{"compound": "CaAuLiGe₂", "space_group": "I4̄m2", "method": "DFT (r2SCAN)", "density [g/cm³]": 6.699, "mean distance to the nearest neighbour [Å]": 2.643, "lattice constant a [Å]": 4.203, "lattice constant c [Å]": 10.93, "mean distance from the Li site to its 4 nearest neighbours [Å]": 2.599}
{"compound": "Sr₂PbO₄", "space_group": "P2₁/m", "method": "DFT (r2SCAN)", "density [g/cm³]": 5.649, "mean distance to the nearest neighbour [Å]": 2.170, "lattice constant a [Å]": 6.309, "lattice constant b [Å]": 6.312, "lattice constant c [Å]": 6.937, "β of the conventional cell [°]": 108.2}
{"compound": "HfV₃Si₂C₂", "space_group": "P3m1", "method": "DFT (r2SCAN)", "density [g/cm³]": 6.994, "mean distance to the nearest neighbour [Å]": 2.196, "lattice constant a [Å]": 3.035, "lattice constant c [Å]": 12.24, "mean distance from the Si site to its 12 nearest neighbours [Å]": 2.816}
{"compound": "CsRb2TlCl4", "space_group": "P2/m", "method": "DFT (r2SCAN)", "density [g/cm³]": 3.640, "mean distance to the nearest neighbour [Å]": 3.296, "lattice constant a [Å]": 8.153, "lattice constant b [Å]": 4.711, "lattice constant c [Å]": 8.182, "β of the conventional cell [°]": 109.4}
{"compound": "BaZnCuSi", "space_group": "R3m", "method": "DFT (r2SCAN)", "density [g/cm³]": 5.492, "mean distance to the nearest neighbour [Å]": 2.675, "lattice constant a [Å]": 4.180, "lattice constant c [Å]": 17.64, "mean distance from the Zn site to its 6 nearest neighbours [Å]": 2.571}
{"compound": "Ge3SeS5", "space_group": "R3", "method": "r²SCAN+D3(BJ)", "density [g/cm³]": 4.162, "mean distance to the nearest neighbour [Å]": 2.411, "lattice constant a [Å]": 5.955, "lattice constant c [Å]": 17.82, "mean distance from the Ge site to its 6 nearest neighbours [Å]": 2.428}
{"compound": "Ga7PSb6", "space_group": "I-4m2", "method": "DFT (r2SCAN)", "density [g/cm³]": 5.391, "mean distance to the nearest neighbour [Å]": 2.603, "lattice constant a [Å]": 4.274, "lattice constant c [Å]": 42.15, "mean distance from the Ga site to its 4 nearest neighbours [Å]": 2.615}
{"compound": "ScInO₃", "space_group": "Pnma", "method": "hybrid DFT (HSE06)", "density [g/cm³]": 5.788, "mean distance to the nearest neighbour [Å]": 2.056, "lattice constant a [Å]": 5.514, "lattice constant b [Å]": 8.239, "lattice constant c [Å]": 5.248, "mean distance from In to its 6 nearest neighbours [Å]": 2.165}
{"compound": "Li₃Ag₂AuAt₆", "space_group": "P31m", "method": "hybrid DFT (HSE06)", "density [g/cm³]": 6.248, "mean distance to the nearest neighbour [Å]": 2.889, "lattice constant a [Å]": 8.237, "lattice constant c [Å]": 7.660, "mean distance from Ag to its 4 nearest neighbours [Å]": 2.942, "mean distance from Au to its 4 nearest neighbours [Å]": 2.894}
{"compound": "MgPb₇SSe₇", "space_group": "P3m1", "method": "DFT (r2SCAN)", "density [g/cm³]": 6.211, "mean distance to the nearest neighbour [Å]": 2.892, "lattice constant a [Å]": 5.111, "lattice constant c [Å]": 24.34, "mean distance from the Pb site to its 4 nearest neighbours [Å]": 2.965}
{"compound": "RbMgSbCl₆", "space_group": "P312", "method": "DFT (r2SCAN)", "density [g/cm³]": 2.578, "mean distance to the nearest neighbour [Å]": 2.622, "lattice constant a [Å]": 6.738, "lattice constant c [Å]": 7.276, "mean distance from the Cl site to its 2 nearest neighbours [Å]": 2.593}
{"compound": "Al4GaPAs4", "space_group": "R3m", "method": "DFT (PBEsol)", "density [g/cm³]": 3.785, "mean distance to the nearest neighbour [Å]": 2.425, "lattice constant a [Å]": 3.980, "lattice constant c [Å]": 48.76, "mean distance from the Al site to its 4 nearest neighbours [Å]": 2.441}
{"compound": "TiOs₂Pb", "space_group": "Fm3̄m", "method": "DFT (r2SCAN)", "density [g/cm³]": 16.24, "mean distance to the nearest neighbour [Å]": 2.763, "lattice constant a [Å]": 6.382, "mean distance from the Pb site to its 8 nearest neighbours [Å]": 2.763}
{"compound": "OsRuSb₄", "space_group": "P2/m", "method": "DFT (r2SCAN)", "density [g/cm³]": 9.977, "mean distance to the nearest neighbour [Å]": 2.643, "lattice constant a [Å]": 5.971, "lattice constant b [Å]": 3.229, "lattice constant c [Å]": 6.718, "β of the conventional cell [°]": 90.07}
{"compound": "Nb₃C", "space_group": "Immm", "method": "DFT (r2SCAN)", "density [g/cm³]": 7.791, "mean distance to the nearest neighbour [Å]": 2.171, "lattice constant a [Å]": 3.076, "lattice constant b [Å]": 4.598, "lattice constant c [Å]": 8.762, "mean distance from the Nb site to its 2 nearest neighbours [Å]": 2.185}
{"compound": "AgAlTeSe", "space_group": "I2₁2₁2₁", "method": "DFT (r2SCAN)", "density [g/cm³]": 5.136, "mean distance to the nearest neighbour [Å]": 2.539, "lattice constant a [Å]": 6.112, "lattice constant b [Å]": 6.311, "lattice constant c [Å]": 11.45, "mean distance from Te to its 4 nearest neighbours [Å]": 2.693}
{"compound": "Mg2Cd2TeS3", "space_group": "Cm", "method": "DFT (r2SCAN)", "density [g/cm³]": 3.925, "mean distance to the nearest neighbour [Å]": 2.521, "lattice constant a [Å]": 14.01, "lattice constant b [Å]": 4.222, "lattice constant c [Å]": 7.240, "β of the conventional cell [°]": 100.8}
{"compound": "Zn₂CdS₂Se", "space_group": "P3m1", "method": "DFT (r2SCAN)", "density [g/cm³]": 5.815, "mean distance to the nearest neighbour [Å]": 2.601, "lattice constant a [Å]": 3.719, "lattice constant c [Å]": 9.207, "mean distance from the Zn site to its 6 nearest neighbours [Å]": 2.587}
{"compound": "ScSn₂", "space_group": "Cmcm", "method": "DFT (r2SCAN)", "density [g/cm³]": 6.624, "mean distance to the nearest neighbour [Å]": 2.993, "lattice constant a [Å]": 4.239, "lattice constant b [Å]": 15.79, "lattice constant c [Å]": 4.231, "mean distance from the Sn site to its 8 nearest neighbours [Å]": 3.092}
{"compound": "Ba2Sr2Pd", "space_group": "P4/mmm", "method": "DFT (r2SCAN)", "density [g/cm³]": 3.787, "mean distance to the nearest neighbour [Å]": 3.373, "lattice constant a [Å]": 6.207, "lattice constant c [Å]": 6.332, "mean distance from the Pd site to its 6 nearest neighbours [Å]": 3.124}
{"compound": "ordered ScAgAl₀.₇₅Ga₀.₂₅", "space_group": "Imm2", "method": "DFT (r2SCAN)", "density [g/cm³]": 5.642, "mean distance to the nearest neighbour [Å]": 2.736, "lattice constant a [Å]": 4.499, "lattice constant b [Å]": 12.81, "lattice constant c [Å]": 7.784, "mean distance from Ga to its 3 nearest neighbours [Å]": 2.606}
{"compound": "RbAgSe", "space_group": "P4/nmm", "method": "hybrid DFT (HSE06)", "density [g/cm³]": 5.268, "mean distance to the nearest neighbour [Å]": 3.033, "lattice constant a [Å]": 4.654, "lattice constant c [Å]": 7.926, "mean distance from the Rb site to its 9 nearest neighbours [Å]": 3.525}
{"compound": "BaCaHgF₆", "space_group": "Imm2", "method": "DFT (r2SCAN)", "density [g/cm³]": 5.780, "mean distance to the nearest neighbour [Å]": 2.407, "lattice constant a [Å]": 4.076, "lattice constant b [Å]": 5.791, "lattice constant c [Å]": 11.98, "mean distance from the Ba site to its 8 nearest neighbours [Å]": 2.612}
{"compound": "CaZrF₆", "space_group": "C2/m", "method": "DFT (PBEsol)", "density [g/cm³]": 2.643, "mean distance to the nearest neighbour [Å]": 2.039, "lattice constant a [Å]": 10.42, "lattice constant b [Å]": 6.018, "lattice constant c [Å]": 6.017, "β of the conventional cell [°]": 125.3}